Calculated properties

Task: estimate the r2SCAN meta-GGA result for MgIr3P2 [#12].
Answer: resistivity times mean free path along worst axis 67.0 ×10⁻¹⁶ Ω m²

Task: estimate the r2SCAN+rVV10 shifted to the HSE06 gap result for C8H20AuF6N4P [#12].
Answer: refractive index at long wavelengths 1.61, electronic permittivity 2.59, refractive index at 589 nm 1.63, birefringence at long wavelengths 0.147, birefringence at 589 nm 0.162 and Abbe number 38

Task: estimate the r2SCAN+U+rVV10 result for FeWCl5 [#15].
Answer: energy above hull 13 meV/atom and density 4.25 g/cm³

Q: What does r2SCAN meta-GGA give for Y3Mg3CuAgAl [#174]?
A: The reflectance (450 nm) is 58 %, the reflectance (550 nm) is 68 %, the reflectance (633 nm) is 64 % and the reflectance (650 nm) is 64 %.

Q: What does HSE06 hybrid DFT give for NiIr2F8 [#12]?
A: The sizes of the largest moments within atomic spheres (Ni) is 1.77 μB and the sizes of the largest moments within atomic spheres (Ir) is 0.60 μB.

Q: What does r2SCAN meta-GGA give for Sr2CuZnGa2 [Ibam]?
A: The mean Bader charge (Sr) is 1.28 e, the mean Bader charge (Cu) is -0.44 e, the mean Bader charge (Zn) is -0.32 e and the mean Bader charge (Ga) is -0.90 e.

Task: estimate the r2SCAN meta-GGA result for LaAuZn2 [#63].
Answer: wavelength (dip in reflectance) 630 nm and reflectance (dip in reflectance) 56 %

Task: estimate the HSE06 hybrid DFT result for Y2I2Cl [#12].
Answer: calculated least direct gap 1.15 eV, calculated band gap with spin-orbit coupling 0.97 eV and calculated least direct gap with spin-orbit coupling 1.15 eV